First-principles data

Ca2SnS4 (space group Pbam, orthorhombic) by r²SCAN -> bulk modulus divided by modulus of rigidity 1.87, longitudinal wave velocity 5.54 km s⁻¹, sound velocity vT (shear mode) 3.10 km s⁻¹, average sound velocity 3.45 km s⁻¹, Debye temperature (ΘD) 362 K, minimum lattice thermal conductivity 0.81 W/mK